Calculations on YTiPtPd [F4̄3m, No. 216] with vdW-DF2 yield a formation energy of -0.8 eV per atom. Calculations on CdGa₄P₄Se [R3m, No. 160] with MACE-MPA-0 (machine-learned potential) yield a volume of 22 Å³ per atom. With optB88-vdW, we obtain for Ca3ZnAl3Ga2 [P-62m] a density of states within about 0.2 eV of the Fermi level of 0.408 states/eV per atom. With HSE06, we obtain for SnGeSi₆ [Pmm2, No. 25] (under 3 GPa pressure) a lattice constant a of 3.914 Å, a lattice constant b of 3.914 Å, a lattice constant c of 11.12 Å, a density of 3.506 g/cm³, a mean distance to the nearest neighbour of 2.375 Å and a shortest distance from Ge to its first shell of neighbours of 2.388 Å. Calculations on Li₃AgCl₄ [R3m, No. 160] (+1% (0001) biaxial strain) with optB86b-vdW yield a calculated smallest direct gap of 2.679 eV. Calculations on Ag2AuGaF6 [C2/m] with r2SCAN+SOC yield a calculated smallest direct gap of 1.752 eV. Calculations on B₃N₂P [I4̄m2, No. 119] (under uniaxial strain of +3% in the [100] direction) with PBEsol (remark: without LO-TO splitting) yield a highest zone-center phonon frequency of 1015 cm⁻¹. With PET-OMat-S (machine-learned potential), we obtain for WNb₂C₃ [Amm2, No. 38] a bulk modulus of 308 GPa.